wet-etch step in which aqueous OH⁻ breaks the In-As bond of the InAs cluster model In(OH)₂(H₂O)-AsH₂, with 1 more explicit water and 1 M etchant, by hydrolysis | ωB97M-V/SMD//B3LYP-D4 (remark: this method missed its lab check; the change with temperature is unreliable; the metal has fewer neighbors than in many solids, so may react far more easily than its film; the metal may hold too few waters; with so few waters the barrier may be far off; ωB97M-V's barriers on metals are below measured ones) | free energy of activation ΔG_act (80 °C, max. rise from reactants or any prior minimum) 106.0 kJ/mol | log10 of the pseudo-first-order Eyring rate constant per bond in s⁻¹ at 80 °C and 1 mol/L etchant -2.8
aqueous In(OH)₂(H₂O)-OIn(OH)₂(H₂O) + HF + H₃O⁺ reaction (In–O cleavage, In₂O₃ cluster model), 3 additional explicit water molecules, 1 M preassociated etchant, incoming ligand binds to the metal first | ωB97M-V/SMD//B3LYP-D4 (remark: this method missed its lab check; the change with temperature is unreliable; a structure keeps a stray imaginary mode; the metal has fewer neighbors than in many solids, so may react far more easily than its film; the metal may hold too few waters; ωB97M-V's barriers on metals are below measured ones; forms with a further bridge, which can be much lower, were left out) | free energy of activation ΔG_act (80 °C, max. rise from reactants or any prior minimum) 52.0 kJ/mol | log10 of the pseudo-first-order Eyring rate constant per bond in s⁻¹ at 80 °C and 1 mol/L preassociated etchant 5.2
Si-Si bond of Si(OH)₂-Si on an edge of an H-terminated ten-atom silicon cluster (a (100) surface model), oxidized by H₂O₂ in the presence of NH₃ in water, 3 extra explicit H2O, preassociated etchant at 1 mol/L, multistep oxidation | ωB97M-V/SMD//B3LYP-D4 (remark: this method missed its lab check; the change with temperature is unreliable) | free energy of activation ΔG_act (80 °C, max. rise from reactants or any prior minimum) 58.0 kJ/mol | log10 of the pseudo-first-order Eyring rate constant per bond in s⁻¹ at 80 °C and 1 mol/L preassociated etchant 4.3
nucleophilic cleavage of the Si–Cl bond in Si(SiH₃)₃–Cl (a cluster model for Si following a halogen etch) by the F⁻ anion in aqueous media, 2 additional explicit H₂O, etchant at 1 mol L⁻¹, associative reaction path | ωB97M-V/SMD//B3LYP-D4 (remark: this method missed its lab check; the change with temperature is unreliable; rough, as its top isn't a saddle) | free energy of activation ΔG_act (80 °C, max. rise from reactants or any prior minimum) 34.2 kJ/mol | log10 of the pseudo-first-order Eyring rate constant per bond in s⁻¹ at 80 °C and 1 mol/L etchant 7.8
Si-Si oxidation in the Si(SiH₃)(OH)₂-SiH₃ silicon cluster model by H₂O₂(aq), stepwise oxidation mechanism, +1 explicit H2O, 1 M etchant | ωB97M-V/SMD//B3LYP-D4 (remark: this method missed its lab check; the change with temperature is unreliable) | free energy of activation ΔG_act (80 °C, max. rise from reactants or any prior minimum) 116.7 kJ/mol | log10 of the pseudo-first-order Eyring rate constant per bond in s⁻¹ at 80 °C and 1 mol/L etchant -4.4
reaction of the MoO₃ model cluster MoO₂(OH)-OMoO₂OH with two molecules of HF in water that breaks the Mo–O bond, 3 additional explicit water molecules, 1 M preassociated etchant, incoming ligand binds to the metal first | ωB97M-V/SMD//B3LYP-D4 (remark: this method missed its lab check; the change with temperature is unreliable; a lower path may exist; the metal has fewer neighbors than in many solids, so may react far more easily than its film; the metal may hold too few waters; ωB97M-V's barriers on metals are below measured ones; forms with a further bridge, which can be much lower, were left out) | free energy of activation ΔG_act (80 °C, max. rise from reactants or any prior minimum) 29.7 kJ/mol | log10 of the pseudo-first-order Eyring rate constant per bond in s⁻¹ at 80 °C and 1 mol/L preassociated etchant 8.5
the aqueous cleavage of the Si-O bond of Si(C(CH3)3)(CH3)2-OSiH3 (a cluster model of a silylated oxide or low-k film) by water (helped by H3PO4), 3 further explicit waters, etchant at 1 mol/L, direct path with no adduct | ωB97M-V/SMD//B3LYP-D4 (remark: this method missed its lab check; the change with temperature is unreliable) | free energy of activation ΔG_act (80 °C, max. rise from reactants or any prior minimum) 130.4 kJ/mol | log10 of the pseudo-first-order Eyring rate constant per bond in s⁻¹ at 80 °C and 1 mol/L etchant -6.4 | free energy of activation ΔG_act (160 °C, max. rise from reactants or any prior minimum) 146.6 kJ/mol | log10 of the pseudo-first-order Eyring rate constant per bond in s⁻¹ at 160 °C and 1 mol/L etchant -4.7
aqueous cleavage of the Si-Ge bond of SiH2-Ge on an edge of a ten-atom cage cut from silicon and capped with H, as on a (100) face, with Si elsewhere (a cluster model of SiGe) by HF, 3 additional explicit H₂O, etchant at 1 mol L⁻¹, associative reaction path | ωB97M-V/SMD//B3LYP-D4 (remark: this method missed its lab check; the change with temperature is unreliable; rough, as its top isn't a saddle; ωB97M-V's barriers for Ge and SiGe are far above those from measured etch rates) | free energy of activation ΔG_act (80 °C, max. rise from reactants or any prior minimum) 104.4 kJ/mol | log10 of the pseudo-first-order Eyring rate constant per bond in s⁻¹ at 80 °C and 1 mol/L etchant -2.6
wet-etch step cleaving the Si-H bond of SiH₂(GeH₃)-H (SiGe cluster model) with F⁻ and NH₄⁺ in water, 3 additional explicit water molecules, 1 M preassociated etchant, associative pathway | ωB97M-V/SMD//B3LYP-D4 (remark: this method missed its lab check; the change with temperature is unreliable) | free energy of activation ΔG_act (80 °C, max. rise from reactants or any prior minimum) 103.8 kJ/mol | log10 of the pseudo-first-order Eyring rate constant per bond in s⁻¹ at 80 °C and 1 mol/L preassociated etchant -2.5
wet-etch step in which aqueous OH⁻ breaks the Ge-Si bond of the SiGe cluster model Ge(SiH₃)(OH)F-SiH₃, 3 additional explicit H₂O, etchant at 1 mol L⁻¹, associative reaction path | ωB97M-V/SMD//B3LYP-D4 (remark: this method missed its lab check; the change with temperature is unreliable; ωB97M-V's barriers for Ge and SiGe are far above those from measured etch rates) | free energy of activation ΔG_act (80 °C, max. rise from reactants or any prior minimum) 88.5 kJ/mol | log10 of the pseudo-first-order Eyring rate constant per bond in s⁻¹ at 80 °C and 1 mol/L etchant -0.2
the aqueous cleavage of the Si-N bond of Si(NH2)2(OH)-NHSiH3 (a cluster model of silicon nitride) by acid hydrolysis with H3O⁺, 1 further explicit water, etchant at 1 mol/L, associative path | ωB97M-V/SMD//B3LYP-D4 (remark: this method missed its lab check; the change with temperature is unreliable; probably overstates the barrier, as another protonated group would leave first; with so few waters the barrier may be far off; ωB97M-V's Si-N barriers are far below those from measured etch rates) | free energy of activation ΔG_act (80 °C, max. rise from reactants or any prior minimum) 102.2 kJ/mol | log10 of the pseudo-first-order Eyring rate constant per bond in s⁻¹ at 80 °C and 1 mol/L etchant -2.3 | free energy of activation ΔG_act (160 °C, max. rise from reactants or any prior minimum) 106.0 kJ/mol | log10 of the pseudo-first-order Eyring rate constant per bond in s⁻¹ at 160 °C and 1 mol/L etchant 0.2
the aqueous cleavage of the In-As bond of In(OH)2(H2O)-AsH2 (a cluster model of InAs) by HF, 1 further explicit water, etchant at 1 mol/L, a path on which the metal first binds the new group | ωB97M-V/SMD//B3LYP-D4 (remark: this method missed its lab check; the change with temperature is unreliable; the metal has fewer neighbors than in many solids, so may react far more easily than its film; the metal may hold too few waters; ωB97M-V's barriers on metals are below measured ones) | free energy of activation ΔG_act (80 °C, max. rise from reactants or any prior minimum) 104.0 kJ/mol | log10 of the pseudo-first-order Eyring rate constant per bond in s⁻¹ at 80 °C and 1 mol/L etchant -2.5
aqueous cleavage of the Si-C bond of Si(OH)-CH2 at a corner of the cage Si4(CH2)6, whose other corners bear H (a cluster model of SiC) by water, dissociative (D) path, 3 added explicit waters, pure H2O | ωB97M-V/SMD//B3LYP-D4 (remark: this method missed its lab check; the change with temperature is unreliable) | free energy of activation ΔG_act (80 °C, max. rise from reactants or any prior minimum) 218.3 kJ/mol | log10 k (Eyring, per bond, k in s⁻¹, 80 °C, pure water) -19.4 | free energy of activation ΔG_act (160 °C, max. rise from reactants or any prior minimum) 232.7 kJ/mol | log10 k (Eyring, per bond, k in s⁻¹, 160 °C, pure water) -15.1
NH₃-assisted aqueous hydrolysis of the Si-Si bond of Si(OH)F-Si on a cage edge, in a ten-atom silicon cluster model capped with H mimicking a (100) face, 3 additional explicit H₂O, etchant at 1 mol L⁻¹, associative reaction path | ωB97M-V/SMD//B3LYP-D4 (remark: this method missed its lab check; the change with temperature is unreliable) | free energy of activation ΔG_act (80 °C, max. rise from reactants or any prior minimum) 54.1 kJ/mol | log10 of the pseudo-first-order Eyring rate constant per bond in s⁻¹ at 80 °C and 1 mol/L etchant 4.9
hydrolysis of the Sn–O bond in the SnO₂ cluster model Sn(OH)₃-OSn(OH)₃ by H2O in aqueous solution, hydrolysis in pure water, 3 additional explicit water molecules | ωB97M-V/SMD//B3LYP-D4 (remark: this method missed its lab check; the change with temperature is unreliable; the metal has fewer neighbors than in many solids, so may react far more easily than its film; the metal may hold too few waters; ωB97M-V's barriers on metals are below measured ones; forms with a further bridge, which can be much lower, were left out) | free energy of activation ΔG_act (80 °C, max. rise from reactants or any prior minimum) 48.3 kJ/mol | log10 k (Eyring, per bond, k in s⁻¹, 80 °C, pure water) 5.7 | free energy of activation ΔG_act (160 °C, max. rise from reactants or any prior minimum) 50.0 kJ/mol | log10 k (Eyring, per bond, k in s⁻¹, 160 °C, pure water) 6.9
the aqueous cleavage of the Si-O bond of Si(CH3)2-O in the ring Si(CH3)2O(SiH2O) (a cluster model of a low-k organosilicate) by HF with H3O⁺, 3 further explicit waters, etchant at 1 mol/L, its parts already together, associative path | ωB97M-V/SMD//B3LYP-D4 (remark: this method missed its lab check; the change with temperature is unreliable) | free energy of activation ΔG_act (80 °C, max. rise from reactants or any prior minimum) 46.7 kJ/mol | log10 of the pseudo-first-order Eyring rate constant per bond in s⁻¹ at 80 °C and 1 mol/L preassociated etchant 6.0
acid hydrolysis of the Zr–O bond in the ZrO₂ cluster model Zr(OH)₃-OZr(OH)₃ by aqueous H₃O⁺, no further explicit waters, etchant at 1 mol/L, hydrolysis | ωB97M-V/SMD//B3LYP-D4 (remark: this method missed its lab check; the change with temperature is unreliable; the metal has fewer neighbors than in many solids, so may react far more easily than its film; the metal may hold too few waters; with so few waters the barrier may be far off; ωB97M-V's barriers on metals are below measured ones; forms with a further bridge, which can be much lower, were left out) | free energy of activation ΔG_act (80 °C, max. rise from reactants or any prior minimum) 61.7 kJ/mol | log10 of the pseudo-first-order Eyring rate constant per bond in s⁻¹ at 80 °C and 1 mol/L etchant 3.7 | free energy of activation ΔG_act (160 °C, max. rise from reactants or any prior minimum) 62.7 kJ/mol | log10 of the pseudo-first-order Eyring rate constant per bond in s⁻¹ at 160 °C and 1 mol/L etchant 5.4
splitting of GeH₂(OH)-SiH₃ (model cluster for SiGe) at its Ge–Si bond by the HF₂⁻ anion together with the NH₄⁺ cation in aqueous medium, 3 more waters included explicitly, 1 mol dm⁻³ etchant with its components already associated, proceeds directly with no adduct | ωB97M-V/SMD//B3LYP-D4 (remark: this method missed its lab check; the change with temperature is unreliable; ωB97M-V's barriers for Ge and SiGe are far above those from measured etch rates) | free energy of activation ΔG_act (80 °C, max. rise from reactants or any prior minimum) 160.1 kJ/mol | log10 of the pseudo-first-order Eyring rate constant per bond in s⁻¹ at 80 °C and 1 mol/L preassociated etchant -10.8
aqueous silicon–silicon bond oxidation in the SiF₃–SiH₂SiH₃ cluster model of Si with peracetic acid as the oxidizer, microsolvated by 3 additional H2O, c(etchant) = 1 mol/L, oxidation in multiple steps | ωB97M-V/SMD//B3LYP-D4 (remark: this method missed its lab check; the change with temperature is unreliable) | free energy of activation ΔG_act (80 °C, max. rise from reactants or any prior minimum) 58.1 kJ/mol | log10 of the pseudo-first-order Eyring rate constant per bond in s⁻¹ at 80 °C and 1 mol/L etchant 4.3
Si-N bond-breaking reaction in wet etching of silicon nitride by aqueous H₃PO₄ plus H₃O⁺ (cluster model Si(NH₂)₂(OH)-N(SiH₃)₂), 3 additional explicit water molecules, 1 M preassociated etchant, associative pathway | ωB97M-V/SMD//B3LYP-D4 (remark: this method missed its lab check; the change with temperature is unreliable; probably overstates the barrier, as another protonated group would leave first; ωB97M-V's Si-N barriers are far below those from measured etch rates) | free energy of activation ΔG_act (80 °C, max. rise from reactants or any prior minimum) 39.8 kJ/mol | log10 of the pseudo-first-order Eyring rate constant per bond in s⁻¹ at 80 °C and 1 mol/L preassociated etchant 7.0 | free energy of activation ΔG_act (160 °C, max. rise from reactants or any prior minimum) 41.1 kJ/mol | log10 of the pseudo-first-order Eyring rate constant per bond in s⁻¹ at 160 °C and 1 mol/L preassociated etchant 8.0
the aqueous cleavage of the Si-O bond of Si(OH)2-O in the ring Si(OH)2O(SiH2O)2 (a cluster model of strained SiO2) by OH⁻ with N(CH3)4⁺, 3 further explicit waters, etchant at 1 mol/L, its parts already together, associative path | ωB97M-V/SMD//B3LYP-D4 (remark: this method missed its lab check; the change with temperature is unreliable) | free energy of activation ΔG_act (80 °C, max. rise from reactants or any prior minimum) 57.3 kJ/mol | log10 of the pseudo-first-order Eyring rate constant per bond in s⁻¹ at 80 °C and 1 mol/L preassociated etchant 4.4
aqueous oxidation of the Si-Si bond of SiH-Si at a corner of a ten-atom cage cut from silicon and capped with H, as on a (111) face (a cluster model of silicon) by H2SO5, 3 extra waters included explicitly, relative to the preassociated etchant at 1 M, single-step oxidation path | ωB97M-V/SMD//B3LYP-D4 (remark: this method missed its lab check; the change with temperature is unreliable) | free energy of activation ΔG_act (80 °C, max. rise from reactants or any prior minimum) 152.4 kJ/mol | log10 of the pseudo-first-order Eyring rate constant per bond in s⁻¹ at 80 °C and 1 mol/L preassociated etchant -9.7 | free energy of activation ΔG_act (130 °C, max. rise from reactants or any prior minimum) 162.0 kJ/mol | log10 of the pseudo-first-order Eyring rate constant per bond in s⁻¹ at 130 °C and 1 mol/L preassociated etchant -8.1
the aqueous cleavage of the Ge-O bond of GeF3-OSi(OH)3 (a cluster model of a silicate of Ge) by water, 3 further explicit waters, in pure water, associative path | ωB97M-V/SMD//B3LYP-D4 (remark: this method missed its lab check; the change with temperature is unreliable) | free energy of activation ΔG_act (80 °C, max. rise from reactants or any prior minimum) 51.9 kJ/mol | log10 k (Eyring, per bond, k in s⁻¹, 80 °C, pure water) 5.2 | free energy of activation ΔG_act (160 °C, max. rise from reactants or any prior minimum) 53.9 kJ/mol | log10 k (Eyring, per bond, k in s⁻¹, 160 °C, pure water) 6.5
the aqueous cleavage of the Si-Si bond of SiH2(SiH3)-SiH3 (a cluster model of silicon) by HF, 1 further explicit water, etchant at 1 mol/L, associative path | ωB97M-V/SMD//B3LYP-D4 (remark: this method missed its lab check; the change with temperature is unreliable) | free energy of activation ΔG_act (80 °C, max. rise from reactants or any prior minimum) 156.6 kJ/mol | log10 of the pseudo-first-order Eyring rate constant per bond in s⁻¹ at 80 °C and 1 mol/L etchant -10.3
the aqueous cleavage of the Si-O bond of Si(OH)F2-OSiH3 (a cluster model of SiO2) by H3PO4, 2 further explicit waters, etchant at 1 mol/L, associative path | ωB97M-V/SMD//B3LYP-D4 (remark: this method missed its lab check; the change with temperature is unreliable) | free energy of activation ΔG_act (80 °C, max. rise from reactants or any prior minimum) 57.1 kJ/mol | log10 of the pseudo-first-order Eyring rate constant per bond in s⁻¹ at 80 °C and 1 mol/L etchant 4.4 | free energy of activation ΔG_act (160 °C, max. rise from reactants or any prior minimum) 72.6 kJ/mol | log10 of the pseudo-first-order Eyring rate constant per bond in s⁻¹ at 160 °C and 1 mol/L etchant 4.2
reaction in water in which HO₂⁻ retains its O–O bond while cleaving the W–O bond of a WO₂(OH)-OWO₂OH cluster used to model WO₃, with 3 extra explicit water molecules and 1 M etchant, route where the new group first attaches to the metal | ωB97M-V/SMD//B3LYP-D4 (remark: this method missed its lab check; the change with temperature is unreliable; the metal has fewer neighbors than in many solids, so may react far more easily than its film; the metal may hold too few waters; ωB97M-V's barriers on metals are below measured ones; forms with a further bridge, which can be much lower, were left out) | free energy of activation ΔG_act (80 °C, max. rise from reactants or any prior minimum) 47.6 kJ/mol | log10 of the pseudo-first-order Eyring rate constant per bond in s⁻¹ at 80 °C and 1 mol/L etchant 5.8
hydrolysis of the In–N bond in the InN cluster model In(NH₂)₂(NH₃)-NHIn(NH₂)₂(NH₃) by H2O in aqueous solution, hydrolysis in pure water, 3 additional explicit water molecules | ωB97M-V/SMD//B3LYP-D4 (remark: this method missed its lab check; the change with temperature is unreliable; the metal has fewer neighbors than in many solids, so may react far more easily than its film; the metal may hold too few waters; ωB97M-V's barriers on metals are below measured ones; forms with a further bridge, which can be much lower, were left out) | free energy of activation ΔG_act (80 °C, max. rise from reactants or any prior minimum) 43.4 kJ/mol | log10 k (Eyring, per bond, k in s⁻¹, 80 °C, pure water) 6.4 | free energy of activation ΔG_act (160 °C, max. rise from reactants or any prior minimum) 44.6 kJ/mol | log10 k (Eyring, per bond, k in s⁻¹, 160 °C, pure water) 7.6